Computed values

According to PBEsol+D3, Cl₆CsPb₂Rb (#31) has a calculated band gap of 3.15 eV.
At the DFT-r2SCAN level, BGaLi₂Te₄ (#82) shows a calculated band gap of 1.87 eV.
At the DFT (LDA) level, Ca₂S₂SeSn (#5) shows a calculated band gap of 1.17 eV.
According to DD-PBE0, GaN₅Y₄ (#71) has a calculated band gap of 1.38 eV.
At the DFT-HSE06 level, CdZn2In2O6 (R3m) (at 2.5 GPa) shows a calculated band gap of 2.10 eV.
At the DD-r2SCANH level, GaPbIO6 (P312) shows a calculated band gap of 4.04 eV.
At the DFT-HSE06 level, LaHgSi (I41md) shows a calculated band gap of 0.00 eV.
According to HSE12s, CaClNSr (#186) has a calculated band gap of 3.37 eV.
According to DFT-PBEsol, Cd₂MgSe₂Te (#44) has a calculated band gap of 0.95 eV.
At the DFT-PBEsol level, B2AsP (P-4m2) (1 + 1 superlattice) shows a calculated band gap of 0.91 eV.
According to DFT (LDA), PbCl₂ (lead(II) chloride) (#11) has a calculated band gap of 3.12 eV. In experiments on PbCl2 (orthorhombic, Pnma), the band gap is 4.86 eV (5 K, from n=1 and n=2 excitons, assumed hydrogenic, exciton series).
According to HSE03, Mg₂SeTe (#122) has a calculated band gap of 3.02 eV.
According to LAK, Hf2Co (I4/mcm) has a calculated band gap of 0.00 eV. Measurements on Hf2Co (E9_3, Fd-3m) find a band gap of 0 eV (a metal, no gap).
According to sX-LDA, BeKP (#194) has a calculated band gap of 1.43 eV.
According to DFT-PBEsol, TiSiO₄ (titanium orthosilicate) (#216) (under biaxial strain of +3% in the (001) plane) has a calculated band gap of 3.85 eV.
At the HISS+SOC level, BaCaAg2P2 (P-3m1) shows a calculated band gap of 0.75 eV.